DFT results

When the recoil ejection of SiHO from the surface of Si0.5Ge0.5(100)-2×1:H (one per dimer atom) + O (3.3 per nm²) (outward normal kick, whole SiHO moiety with shared ligands, anchored by 1 Si-Ge, 1 Si-O and 1 O-Si bonds, Si 1.36 Å below the highest atom, 1.22 nm² cell, 0 K) is calculated with r²SCAN, the mean Bader charge ⟨q_O⟩ of its bonding partners before the recoil is -1.64 e.
We ran r²SCAN on the recoil ejection of AlCl(OH2) from the surface of reconstructed amorphous Al2O3 with OH, plus 3.6 HCl per nm² (COM kick to AlCl(OH2) along the outward normal, 3 Al-O bonds to slab, group's Al at depth 1.47 Å from topmost atom, A_cell = 1.11 nm², T = 0 K) (remark: a learned potential made the glass) and found that its mean Bader charge ⟨q_O⟩ of its bonding partners before the recoil is -1.61 e.